Simulation summary

Mg₂PbSnSe₂Te₂ (P3m1), -1% biaxial strain in the (0001) plane by PBEsol => computed smallest direct gap 1.370 eV
SnCl₃Br (Pmn2₁), at 1 GPa by TASK => computed smallest direct gap 4.328 eV